Computed values

Ba$_{2}$BS$_{6}$ (space group P2$_{1}$/c) by r²SCAN+rVV10 -> average partial charge on barium by Bader partitioning 1.52 e, average partial charge on boron by Bader partitioning 1.73 e, average partial charge on sulfur by Bader partitioning -0.79 e
V6CrFe2 (space group P-3m1) by r2SCAN -> average partial charge on vanadium by Bader partitioning 0.34 e, average partial charge on chromium by Bader partitioning -0.62 e, average partial charge on iron by Bader partitioning -0.71 e
vanadium gallium nitride (V$_{2}$GaN) (space group R$\bar{3}$m) by r2SCAN -> average partial charge on vanadium by Bader partitioning 1.21 e, average partial charge on gallium by Bader partitioning -0.66 e, average partial charge on nitrogen by Bader partitioning -1.75 e
Sc$_{3}$Zr$_{3}$RuBi$_{2}$ intermetallic (space group P$\bar{6}$2m) by r2SCAN -> average partial charge on scandium by Bader partitioning 1.34 e, average partial charge on zirconium by Bader partitioning 0.86 e, average partial charge on ruthenium by Bader partitioning -2.93 e, average partial charge on bismuth by Bader partitioning -1.85 e
zirconium titanium zinc nitride (ZrTi$_{2}$ZnN) (space group P4/mmm) by r2SCAN -> average partial charge on zirconium by Bader partitioning 1.33 e, average partial charge on titanium by Bader partitioning 1.13 e, average partial charge on zinc by Bader partitioning -1.49 e, average partial charge on nitrogen by Bader partitioning -2.10 e
HgGe(PO$_{4}$)$_{2}$ (space group C2/m) by r2SCAN -> average partial charge on mercury by Bader partitioning 1.24 e, average partial charge on germanium by Bader partitioning 2.71 e, average partial charge on phosphorus by Bader partitioning 3.90 e, average partial charge on oxygen by Bader partitioning -1.47 e
CaIn$_{2}$SnBi$_{2}$ intermetallic (space group Pmc2$_{1}$) by r²SCAN+rVV10 -> average partial charge on calcium by Bader partitioning 1.35 e, average partial charge on indium by Bader partitioning 0.13 e, average partial charge on tin by Bader partitioning -0.49 e, average partial charge on bismuth by Bader partitioning -0.56 e
Pd$_{5}$Cu$_{2}$Au$_{5}$ intermetallic (space group C2/m) by r2SCAN -> average partial charge on palladium by Bader partitioning 0.00 e, average partial charge on copper by Bader partitioning 0.40 e, average partial charge on gold by Bader partitioning -0.16 e
CaMnAl$_{9}$ intermetallic (space group P6$_{3}$/mmc) by r2SCAN -> average partial charge on calcium by Bader partitioning 1.39 e, average partial charge on manganese by Bader partitioning -4.18 e, average partial charge on aluminum by Bader partitioning 0.31 e
BaSrOSe (space group Pca2$_{1}$) by r²SCAN+rVV10 -> average partial charge on barium by Bader partitioning 1.47 e, average partial charge on strontium by Bader partitioning 1.50 e, average partial charge on oxygen by Bader partitioning -1.51 e, average partial charge on selenium by Bader partitioning -1.46 e
LaPd$_{5}$Al$_{2}$ intermetallic (space group Immm) by r2SCAN -> average partial charge on lanthanum by Bader partitioning 1.61 e, average partial charge on palladium by Bader partitioning -1.04 e, average partial charge on aluminum by Bader partitioning 1.79 e
ordered Sr$_{0.2}$Ca$_{0.8}$S (space group C2/m) by r2SCAN -> average partial charge on strontium by Bader partitioning 1.51 e, average partial charge on calcium by Bader partitioning 1.53 e, average partial charge on sulfur by Bader partitioning -1.52 e